Calculated properties

At the HSE06 level, substitutional Ga next to substitutional Ga (Ga_Si–Ga_Si) in diamond cubic Si (Fd-3m) (charge -1, spin 1/2, about D3d symmetry, nucleus: Si with 4 Si at 2.34 to 2.36 Å, 3.88 Å from the atom with the most spin, mean of 12 alike) (remark: the isotropic part lacks core polarization) shows a ²⁹Si a_iso of 1.11 MHz and a ²⁹Si anisotropic hyperfine parameter b (with A∥ = a + 2b) of 0.15 MHz.